DFT-r2SCAN gives a (010) slab of Sc4As3Se in Cmmm (remark: on the ScAs side of (010), N next to Sc, H to As and Sc) a r2SCAN activation energy for dissociation of adsorbed NH3 of 1.69 eV, an E_a(NH3(g) dissociative adsorption, r2SCAN) of 0.64 eV and a transition-state (TS) energy for NH3 splitting at the r2SCAN level of 0.64 eV.
DFT-r2SCAN gives a (110) slab of LaZn3Ge in Cmcm (remark: on (110), N next to La, H to La and Zn) a r2SCAN activation energy for dissociation of adsorbed NH3 of 1.18 eV, an E_a(NH3(g) dissociative adsorption, r2SCAN) of 0.34 eV and a transition-state (TS) energy for NH3 splitting at the r2SCAN level of 0.339 eV.
DFT-r2SCAN predicts that a (110) slab of Sc2ZrN3 in I4/mmm (remark: on (110), N next to Zr, H to N and Zr) has a r2SCAN activation energy for dissociation of adsorbed NH3 of 0.59 eV and a transition-state (TS) energy for NH3 splitting at the r2SCAN level of -0.149 eV.
DFT-r2SCAN predicts that a (211) slab of CeFeB4 in Pbam (remark: on (211), N next to Ce, H to B and Ce) has a r2SCAN activation energy for dissociation of adsorbed NH3 of 0.61 eV, a r2SCAN energy of NH3 fragments coadsorbed on neighboring sites of -1.54 eV and a transition-state (TS) energy for NH3 splitting at the r2SCAN level of -0.244 eV.